DFT results

Calculations on the (110) surface of La2Sn3Bi3 (Pmmm) with r2SCAN+rVV10 yield a surface energy γ of 0.7 J/m2.
Calculations on Zn3Mn3(AsO4)4 (P21/c) with r2SCAN+U yield a shear elastic modulus of 28 GPa and a Young's modulus of 73 GPa.
Calculations on Ti₂VO₄ (Fdd2, No. 43) (start: r²SCAN+U) with DFT (r2SCAN+U) yield an energy gap Eg of the r²SCAN+U calculation used as input to G₀W₀ of 0.45 eV.
Calculations on PrIr3Al2 (P6/mmm) with r²SCAN yield a volume of 17 Å³/atom.
With r2SCAN+rVV10, we obtain for ZnSnSbAs (3 1 -1) (Cc, No. 9) a surface energy γ of 0.7 J/m2.
With r²SCAN, we obtain for Co₂Ni₄Cu (R-3m, No. 166) a shear elastic modulus of 95 GPa and a Young's modulus of 247 GPa.
With r²SCAN, we obtain for Ti₄CrGe₃ (I4/mcm, No. 140) a largest local moment of 2.55 μ_B, a saturation magnetisation μ_0M_s of 0.00 T, an absolute spin polarisation at the Fermi level of 0.00 % and an E(lowest non-FM order) − E(FM) of -250 meV per magnetic atom.
Calculations on TaNb₂B₆ (11-26) (P6/mmm, No. 191) with r2SCAN+rVV10 yield a surface energy γ of 2.3 J/m2.
With phonons at Γ and the response to a field (r2SCAN), we obtain for Sr3Rh(CN)3 (P63/m) an εs (AMSET input) of 11.8 and an effective polar optical phonon energy of 34 meV.
Calculations on Zr₂PtSi₂ (Immm, No. 71) with r²SCAN yield a B0 of 175 GPa.
With r²SCAN, we obtain for Ba₂AlGe₂ (Ibam, No. 72) a lowest Grüneisen coefficient of Brillouin-zone-centre vibrations with frequencies exceeding 50 cm⁻¹ of 0.41, a Grüneisen constant of the highest-wavenumber vibration at the Brillouin zone centre of 0.83, a frequency shift per unit pressure of the highest Gamma-point phonon of 6.90 cm⁻¹ per GPa, a highest zone-centre vibrational wavenumber excluding the longitudinal-optical (LO) shift of 284 cm^-1, a pressure derivative of the highest Raman-active phonon frequency of 9.14 cm⁻¹ per GPa and a hydrostatic bulk modulus of 34 GPa.
With r²SCAN, we obtain for Sr₂(CN₂)Cl₂ (C2/m, No. 12) a total magnetic moment per atom of 0.0 μB/atom.
With r2SCAN+rVV10, we obtain for In₅Te (P-1, No. 2) a volumetric mass density of 7.05 g cm⁻³, a cohesive energy per atom of 2.73 eV atom⁻¹ and a density of states at the Fermi level of 0.35 per eV per atom.
Calculations on Mn₂GaPaO₆ (R3, No. 146) with HSE yield a computed bandgap of 3.7 eV.
Calculations on Rb₃In₂As₂ (0 1 7) (Immm, No. 71) with r2SCAN+rVV10 yield a surface energy γ of 0.4 J/m2.
Calculations on La₃OsSi₂ (Pnma, No. 62) with a learned potential, harmonic, on a structure that the potential relaxed and DFT didn't yield a lowest Γ-point optical phonon frequency from a machine-learned potential (negative if imaginary) of 42 cm^-1, a MLIP highest zone-center phonon frequency without the non-analytical correction of 319 cm^-1, a lowest cell-doubling zone-boundary phonon frequency (MLIP, imaginary modes shown as negative) of 26 cm^-1, a frequency of the most unstable phonon mode with a machine-learned interatomic potential (negative, or 0 if all modes are stable) of 0 cm^-1, a highest phonon wavenumber calculated with a machine-learning force field of 325 cm^-1 and an average phonon frequency from a machine-learning interatomic potential of 144 cm^-1.